First-principles data

At the ωB97X-D3(BJ) level, gaseous tBuNH2⁺ (doublet, cation of: tert-butylamine) shows a Hirshfeld Nα − Nβ for the C atom bearing no H of 0.07 and a Hirshfeld spin population of the NH2 fragment of 0.72.
According to ωB97X-D3(BJ), gaseous CF3CH2CH3⁺ (doublet, cation of: 1,1,1-trifluoropropane) has a Hirshfeld Nα − Nβ for the C atom bearing no H of 0.25 and a spin population (Hirshfeld) of each fluorine atom of 0.09.
At the ωB97X-D3(BJ) level, gaseous tBuCl⁺ (doublet, cation of: tert-butyl chloride) (remark: the ion is at best metastable) shows a Hirshfeld Nα − Nβ for the C atom bearing no H of 0.13 and a Hirshfeld spin on Cl of 0.52.